First-principles data

r²SCAN+D3(BJ) run on InPS₃ [Cmc2₁] finished: wavenumber of the lowest-lying optical phonon at the Brillouin zone centre (negative if imaginary) = -175.9 cm⁻¹
SevenNet-0 (machine-learned potential) run on RbNaZn2P2 [P-3m1] finished: Hill-averaged shear modulus GH = 17.90 GPa, Young's modulus E in the Hill approximation = 46.18 GPa, C11 = 84.49 GPa, C12 = 38.56 GPa, C13 = 14.62 GPa, C33 = 47.96 GPa